Computed values

compound; symmetry; system; method; remark; result
the reaction 5 Ni(EtCp)2(g) + 3 AlI3(g) → Ni5Al3(s) + 10 cyclo[C(CHCH3)CHCHCHCH](g) + 5 H2(g) + 9/2 I2(g); -; -; ωB97M(2) with measured sublimation enthalpies and rev-vdW-DF2's formation energy of the solid; the same calculation in ωB97M-V missed its lab check; reaction enthalpy at 298 K 17.39 eV
(N2)_i in low-density a-InGaZnO4 (ρ = 4.75 g cm⁻³); -; E_F = E_CBM, with respect to N2(g), site bordering a void, geometry at charge 0: N2 molecule, both N atoms without metal bonds; HSE; "a learned potential made the glass; not checked against measurements; without dispersion; one site in one model"; formation energy in charge state 0 -0.04 eV
the reaction SiCl3* → SiCl2* + Cl* on Ni/Si-terminated NiSi(111); -; -; harmonic transition-state theory on optB88-vdW//rev-vdW-DF2; the same calculation in rev-vdW-DF2 missed its lab check on barriers; "decadic logarithm of the forward rate coefficient in s⁻¹ at 200 °C 10.6; decadic logarithm of the forward rate coefficient in s⁻¹ at 300 °C 10.9; decadic logarithm of the forward rate coefficient in s⁻¹ at 400 °C 11.2; lg(k_rev/s⁻¹) at 300 °C, site-normalised, unit coverages 5.7"
gas-phase dissociation Ta(NtBu)(NEt2)2 → Ta(NtBu)(NEt2) + NEt2; -; -; B2GP-PLYP-D3(BJ)//ωB97X-D3(BJ); not checked against measurements; bond cleavage energy at 0 K 3.99 eV
bare Ru(0001) surface; -; "methoxo(methyl)bis(methylcyclopentadienyl)hafnium adsorbed on a full inhibitor layer of acetylacetone (enol) (bound by Hacac → C5H7O2* + ½ H2; 2.5 per nm²), 1.57 nm² surface unit cell"; transition-state theory on optB88-vdW//r2SCAN+rVV10; "not checked against measurements; with estimated vibrations"; "molecular desorption activation energy from the local Arrhenius slope at 250 °C 1.09 eV; common logarithm of k_des in s⁻¹ for the molecularly adsorbed species leaving intact at 150 °C 5.7; common logarithm of k_des in s⁻¹ for the molecularly adsorbed species leaving intact at 250 °C 8.2; common logarithm of k_des in s⁻¹ for the molecularly adsorbed species leaving intact at 350 °C 9.9"
aqueous half-reaction [Cu(C10H12N2O8)]²⁻ + H2O + e⁻ ⇌ [Cu(C10H12N2O8)(H2O)]³⁻; -; ligand, in any protonation state: ethylenediaminetetraacetate; ωB97M-V/SMD//B3LYP-D4 with no outer waters and a literature proton hydration energy; "this method missed its lab check; the method's mean absolute error on like measurements is 0.49 V"; standard potential E° vs. SHE -0.81 V
gas-phase dissociative ionization e⁻ + SiH(OMe)3 → Si(OMe)3 + H⁺ + 2 e⁻; -; -; PBE0-D3(BJ)//ωB97X-D3(BJ); not checked against measurements; 0 K thermochemical threshold energy 17.55 eV
LuRu3B2; P6/mmm; r2SCAN structure; LAK + Boltzmann transport with a constant mean free path; not checked against measurements; "three-axis average of the transverse orbital MR at a field-mean free path product of 100 T nm 1.5 %; three-axis average of the transverse orbital MR at a field-mean free path product of 1000 T nm 37 %; longitudinal orbital magnetoresistance Δρ/ρ at Bℓ = 100 T nm, averaged over three axes 0.81 %; longitudinal orbital magnetoresistance Δρ/ρ at Bℓ = 1000 T nm, averaged over three axes 17 %"
monoclinic HfO2; P21/c; oxygen-site nitrogen neighboring a hydrogen interstitial defect, O sublattice position coordinated by 3 Hf atoms, mean separation 2.08 Å, total spin magnetization 0 μB (charge state +2), 1 μB (charge state +1); HISS; "a lower electronic state was found; one charge is never the lowest (negative U); the carrier changes its orbital on the way; one vibration describes it poorly; the host also self-traps holes; such barriers missed their lab check, and real ones can be far lower"; "classical hole capture barrier at charge +1 from the configuration coordinate diagram 0.23 eV; Marcus-theory energy barrier to hole capture, initial charge +1 0.10 eV"
GeCl4/anatase-TiO2(101), clean surface; -; intact molecule, surface coverage 0.86 nm^-2; r2SCAN+rVV10; at best metastable, as a reacted form is lower in r2SCAN+rVV10; "shortest bond length between an Cl atom of the adsorbate and an Ti atom of the surface 2.97 Å; maximum adsorption-induced Ge–Cl bond length change 0.022 Å"
a-Si3N4 with 4.3 NH2 sites and 4.3 NH sites per nm² of surface; -; "Hf atom (in Br3Hf; bonded to 3 Br, and to 2 N of the surface) of reacted HfBr4 (split into Br3Hf (on N) and Br (on Si)), adsorbed at an areal density of 0.86/nm²"; r2SCAN ΔSCF on r2SCAN+rVV10 geometries; "not checked against measurements; one small patch, and a learned potential made the glass; the surface is metastable, as it has a lower form; other products may be lower; less sure, as electrons probably drifted into a level that the hole pulls down; less sure for a transition metal in a compound"; "Hf 4f7/2 binding energy shift relative to Hf bonded to 4 Br in gas-phase HfBr4 -2.89 eV; core-hole screening part of the Hf 4f7/2 CLS relative to Hf coordinated to 4 Br in an isolated HfBr4 molecule -1.12 eV"
bare W(110) versus amorphous Si3N4 with 4.3 NH2 and 4.3 NH per nm²; -; "initial uptake of WCl5 after the inhibitor (dimethylamino)trimethylsilane (100 Pa; a full layer wherever it stays), at 10 Pa precursor"; transition-state theory on r2SCAN+rVV10 (no better than guessing on published processes); "this method missed its lab check on sticking probabilities; first steps on ideal surfaces, not a film's selectivity; one patch of a glass that a learned potential made; the slab has a lower form; this approach missed its lab check on selectivity; uptake on W(110) may be too high"; "log10 of the uptake rate ratio of W(110) to Si3N4 at 250 °C 0.0; log10 of the uptake rate ratio of W(110) to Si3N4 at 400 °C 0.0; log10 of the uptake rate ratio of W(110) to Si3N4 at 550 °C 0.0"